Computed values

According to PET-OMat-S (machine-learned potential), W2Al3C5 (space group R-3m) has a stiffness matrix element C44 of 73.55 GPa, a ν (Hill average) of 0.316, a polycrystalline longitudinal sound velocity of 6.586 km s⁻¹, a polycrystalline transverse sound velocity of 3.413 km s⁻¹ and a θ_D from the mean sound velocity of 525.3 K.
At the vdW-DF3-opt1 level, ScBiO4 (space group Cmmm) (+0.5% biaxial strain in the (010) plane) shows a V/N of 13.1 Å3/atom.